According to ωB97M-V/SMD//B3LYP-D4, the aqueous cleavage of the Si-N bond of SiF3-NHSiH3 (a cluster model of silicon nitride) by water (helped by H2SO4) (3 further explicit waters, etchant at 1 mol/L, its parts already together, associative path) (remark: this method missed its lab check) has an electronic energy of adduct IM1 with respect to the separated reactants of -29.7 kJ mol⁻¹, an E_el(TS2, H transfer) − E_el(separated reactants) of -22.4 kJ mol⁻¹, an E_el(INT2, adduct) − E_el(separated reactants) of -70.6 kJ mol⁻¹, an electronic energy of transition state 3, in which Si-O forms and one H is transferred, measured from the separated reactants of -49.2 kJ mol⁻¹ and an IM3 adduct electronic energy (vs. free reactants) of -101.2 kJ mol⁻¹.